DFT results

Formula & Symmetry & Case & Functional & Remark & Result \\
\hline
Be (beryllium) & P6$_{3}$/mmc, hexagonal & in shear on (0001) along [2-1-10], other stresses relaxed & r²SCAN & - & energy increase ΔE relative to the unsheared crystal at 1.4% shear strain 0.8 meV per atom; energy increase ΔE relative to the unsheared crystal at 3.5% shear strain 5.3 meV per atom; energy increase ΔE relative to the unsheared crystal at 7% shear strain 20.6 meV per atom; energy increase ΔE relative to the unsheared crystal at 10.5% shear strain 44.9 meV per atom; energy increase ΔE relative to the unsheared crystal at 14% shear strain 76.0 meV per atom; energy increase ΔE relative to the unsheared crystal at 15.8% shear strain 93.2 meV per atom \\
ordered PbZr$_{0.5}$Ti$_{0.5}$O$_{3}$ & R3m, rhombohedral & Ag at the Ti position (AgTi) & DD-RSH-CAM & a further charge may be stable & highest stable charge state 1 e; lower limit of the stable charge states -3 e \\
reaction MoHCp(CO)3* → MoH(CO)3* + (Cp)* on Mo(110) precovered with 11.4 O per nm² & - & 1.75 nm² cell & harmonic transition-state theory on rev-vdW-DF2 & this method missed its lab check on clean surfaces' barriers; a bond is so stretched that an adsorbate may be little more than its pieces; it may split as it lands; the layer has a lower arrangement that the search missed; the barrier may be far too high, as the path may not begin at the reactant's lowest pose; the layer rearranges into a higher form than its reference, and a lower one may exist; DFT didn't follow the whole path; may be too fast, as any rise to the separated fragments isn't counted & log10(k$_{1}$/s⁻¹), forward step, T = 200 °C -31.1; log10(k$_{1}$/s⁻¹), forward step, T = 300 °C -23.3; log10(k$_{1}$/s⁻¹), forward step, T = 400 °C -17.8 \\
diamond-cubic germanium & - & substitutional Cr impurity (CrGe), neutral, 2 unpaired electrons, 1e20 defects/cm³ & PBEsol (partly with r2SCAN force constants) + T-matrix and Boltzmann transport & the same calculation in r2SCAN missed its lab check; leaves out scattering by the defect's spin or reorientation; from a small supercell, whose images affect the defect strongly; the host's gap nearly or wholly closes in this functional; sensitive to a small gap between the defect's levels & lattice thermal conductivity κ$_{L}$ at room temperature in the mass-only approximation for defect scattering 48.8 W m-1 K-1; phonon thermal conductivity at room temperature with defect-induced force-constant changes but no mass difference 30.0 W m-1 K-1 \\
the reaction Ni(iPr-dad)2* → Ni(iPr-dad)* + iPr-dad* on Ni/Si-terminated NiSi(111) precovered with 2.6 Si per nm² & - & 1.54 nm² cell, iPr-dad: 1,4-diisopropyl-1,4-diazabutadiene & rev-vdW-DF2 & this method missed its lab check on clean surfaces' barriers; the saddle has no imaginary mode on a rigid slab; the surface itself rearranges; the clean surface's value is doubtful; DFT didn't follow the whole path; it binds differently on the clean surface & transition-state energy relative to that on the clean surface, both referenced to the gas phase 0.26 eV \\
InGaZnO$_{4}$ (IGZO) & P2/m, monoclinic & O self-interstitial adjacent to the O self-interstitial (O$_{i}$–O$_{i}$), with its cations ordered, net spin 1 μB at charge -1 and 0 μB at charge -2 & DD-r2SCAN & one charge is never the lowest (negative U); the pair isn't bound at some charges & configuration coordinate displacement ΔQ for the -1/-2 transition 2.98 amu^½ Å; largest atomic displacement between the -1 and -2 charge states 0.21 angstrom \\
the reaction Ru(PhEt)(chd)(g) + 16 H2O(g) → Ru(s) + C6H6(g) + 8 CO2(g) + 22 H2(g) & - & PhEt: ethylbenzene, chd: 1,3-cyclohexadiene & RPBE//rev-vdW-DF2 & this method missed its lab check, putting depositions too far uphill & electronic contribution to the reaction energy 6.28 eV; reaction free energy ΔG(T = 200 °C, p$_{i}$ = 1 bar for each gas) -5.03 eV; reaction free energy ΔG(T = 300 °C, p$_{i}$ = 1 bar for each gas) -6.57 eV; reaction free energy ΔG(T = 400 °C, p$_{i}$ = 1 bar for each gas) -8.16 eV \\
amorphous oxide of Ga and Zn in the atomic ratio 1:1 & - & O atom (bonded to 2 Ga and 1 Zn; 3.19 Å from the defect) at an O vacancy holding one H (charge -1; as H on metal; the missing O was bonded to 2 Ga and 1 Zn; nearest metals Ga at 1.9 Å, Zn at 2.1 Å, Ga at 2.6 Å, Zn at 3.0 Å and Zn at 3.1 Å) & r²SCAN & such values missed their lab check; a learned potential made the glass; metals trap two of the electrons & C_Q (e²qQ/h) of ¹⁷O 4.66 MHz; η$_{Q}$ 0.33 \\